First-principles data

| formula | system | method | remark | log10 of the uptake rate on W(110) over that on SiO2 (150 °C) | log10 of the uptake rate on W(110) over that on SiO2 (250 °C) | log10 of the uptake rate on W(110) over that on SiO2 (350 °C) |
|---|---|---|---|---|---|---|
| clean (110) surface of tungsten in comparison with amorphous SiO2 bearing 4.1 OH per square nanometer | initial uptake of (tert-butylimido)tris(dimethylamido)tantalum with no inhibitor, under 10 Pa of precursor | transition-state theory on r2SCAN+rVV10 (no better than guessing on published processes) | this method missed its lab check on sticking probabilities; first steps on ideal surfaces, not a film's selectivity; one patch of a glass that a learned potential made; the slab has a lower form; this approach missed its lab check on selectivity; uptake on W(110) may be too high | 0.0 | 0.0 | 0.1 |